Ni2MgCa2 (C2/m), Mn substitutional on Mg, 1 out of 7 by HSE06 → DOS within ~0.4 eV of EF 0.345 states/eV per atom, spin polarisation near the Fermi level -1.97 %, total magnetization of the cell 4.86 Bohr magnetons, highest spin magnetic moment among all atomic sites 4.192 Bohr magnetons
AlInZnTe4 (I-4), Hf substitutional on In, 1 out of 5 by LDA (remark: doubtful: it includes the strain energy of another functional's geometry) → substitutional energy 0.95 eV
Sc3SnO (P4/mbm), (101) surface, 12.7 Å film by BEEF-vdW (remark: doubtful: it includes the strain energy of another functional's geometry) → surface energy per unit area 1.19 J m⁻²
Ge23Se (P1), middle pair by GFN1-xTB (tight binding) (remark: doubtful: the cells may differ in a second way, such as a distortion that only some of them made, so their differences needn't come from the stated change) → pair interaction energy (negative = attractive) -1.172 eV
ordered GaP0.5Sb0.5 (P1), Al substitutional on Ga (site 4 of 6), 1 out of 12 by PET-OMat-S+D3(BJ) (machine-learned potential) → substitutional energy -0.15 eV
V7Ta6 (R-3m), (10-11) surface plane, t_film = 4.3 Å by HSE06 (remark: doubtful: it includes the strain energy of another functional's geometry) → surface energy per unit area 3.06 J m⁻²
CaMgAl4 (F-43m) by HISS+SOC → DOS within ~0.4 eV of EF 0.381 states/eV per atom
RhBa2 (P-3m1) by PET-MAD-S 1.6 (machine-learned potential) → bulk modulus B0 12 GPa
titanium(IV) telluride (P63mc), freestanding sheet, 2 monolayers by r²SCAN+D3(BJ)-ATM+SOC → cleavage energy 0.33 J m⁻²
FrAsH (C2/m), neutral Fr vacancy, 36-atom supercell by r2SCAN → mean outward NN displacement Δr around the defect -0.118 Å, maximum host-atom displacement 0.603 Å
cesium metazirconate (Cmcm), neutral O self-interstitial, 36-atom supercell by revPBE0 → computed maximum bandgap in the neighbourhood of the Fermi energy 6.214 eV, computed energy of the lowest unoccupied state relative to the highest occupied state 6.214 eV
NiPt3W, film with its surfaces parallel to the (010) planes, about 14 Å thick, orientation given in the ordered crystal's axes, with gold in place of the outermost platinum by HSE06 → work function φ 5.22 eV